crystal  space group  case  method  remark  Bader charge of the Au atom in charge state -3 [e]
hafnium zirconium oxide (HfZrO4)  No. 4  Au_i center, atomically ordered alloy  r2SCAN  this charge state isn't settled  -1.03